Computed values

Sn2SiGe3 [P3m1, No. 156] / MACE-MPA-0 (machine-learned potential) / formation energy 0.07 eV per atom